First-principles data

HSE06 gives interstitial Au in β-Si3N4 (space group P63/m) (charge 0, spin 1/2, about C3h symmetry, nucleus: Si with 4 N at 1.72 to 1.75 Å, 3.09 Å from the atom with the most spin, mean of 6 alike) (remark: the isotropic part lacks core polarization) a principal ²⁹Si hyperfine value (smallest in size) of -0.22 MHz, a principal ²⁹Si hyperfine value (middle in size) of -0.33 MHz and a principal ²⁹Si hyperfine value (largest in size) of -1.91 MHz.
HSE06 predicts that the point defect Ir(i) in quartz (SiO2) (space group P3_221, no. 154) (charge +1, spin 1, about C2 symmetry, nucleus: Si with 4 O at 1.59 to 1.67 Å, 2.87 Å from the atom with the most spin, mean of 2 alike) (remark: the isotropic part lacks core polarization) has a principal ²⁹Si hyperfine value (smallest in size) of 0.54 MHz, a principal ²⁹Si hyperfine value (middle in size) of 1.91 MHz and a principal ²⁹Si hyperfine value (largest in size) of 2.02 MHz.
HSE06 predicts that the (N(C)–F(C)) defect complex in 4H-SiC (4H polytype, charge +1, spin 1/2, on the hexagonal site of C and the quasi-cubic site of C, about C1 symmetry, nucleus: Si with 3 C at 1.86 to 1.90 Å, with the most spin) (remark: this charge is never the stable one; the isotropic part lacks core polarization) has a principal ²⁹Si hyperfine value (smallest in size) of -354 MHz, a principal ²⁹Si hyperfine value (middle in size) of -357 MHz and a principal ²⁹Si hyperfine value (largest in size) of -515 MHz.
HSE06 predicts that Au on Si's site next to B on Si's site in diamond cubic Si (space group Fd-3m) (charge +1, spin 1/2, about C3v symmetry, nucleus: Si with 3 Si at 2.35 to 2.37 Å and 1 Au at 2.51 Å, 4.09 Å from the atom with the most spin, mean of 3 alike) (remark: sensitive to the k-mesh; rough, as it's sensitive to the k-mesh; the isotropic part lacks core polarization) has a principal ²⁹Si hyperfine value (smallest in size) of -8.62 MHz, a principal ²⁹Si hyperfine value (middle in size) of -9.90 MHz and a principal ²⁹Si hyperfine value (largest in size) of -22.8 MHz.
HSE06 gives Ge on Si's site in Si2N2O (space group Cmc21) (charge -1, spin 1/2, about C1 symmetry, nucleus: Si with 1 O at 1.63 Å and 3 N at 1.69 to 1.74 Å, 3.1 Å from the atom with the most spin) (remark: this charge is never the stable one; the isotropic part lacks core polarization) a principal ²⁹Si hyperfine value (smallest in size) of -7.88 MHz, a principal ²⁹Si hyperfine value (middle in size) of -8.28 MHz and a principal ²⁹Si hyperfine value (largest in size) of -11.5 MHz.
HSE06 gives a vacancy of Si in zinc-blende SiGe (space group F-43m) (an ordered alloy, charge +1, spin 1/2, about C3v symmetry, nucleus: Si with 4 Ge at 2.40 to 2.41 Å, 9.82 Å from the atom with the most spin, mean of 3 alike) (remark: sensitive to the k-mesh; rough, as it's sensitive to the k-mesh; the isotropic part lacks core polarization) a principal ²⁹Si hyperfine value (smallest in size) of -1.09 MHz, a principal ²⁹Si hyperfine value (middle in size) of -1.13 MHz and a principal ²⁹Si hyperfine value (largest in size) of -3.58 MHz.
HSE06 gives the point defect Ge(Hf) in hafnon (HfSiO4) (charge -1, spin 1/2, about C2v symmetry, nucleus: Si with 4 O at 1.62 to 1.63 Å, 3.5 Å from the atom with the most spin, mean of 2 alike) (remark: this charge is never the stable one; the isotropic part lacks core polarization) a principal ²⁹Si hyperfine value (smallest in size) of -17.9 MHz, a principal ²⁹Si hyperfine value (middle in size) of -17.9 MHz and a principal ²⁹Si hyperfine value (largest in size) of -23.8 MHz.